Calculated properties

r2SCAN with HSE06 band edges gives the amorphous HfO2–crystalline Ta3MoN4 interface, with 7 O/nm² at the interface (remark: a learned potential made the glass; doubtful) a φBp of 2.667 eV.
r2SCAN with HSE06 band edges predicts that the amorphous ZrO2–crystalline Zr3AlC4 interface, with 7 O/nm² at the interface (remark: a learned potential made the glass; doubtful) has a φBp of 3.663 eV.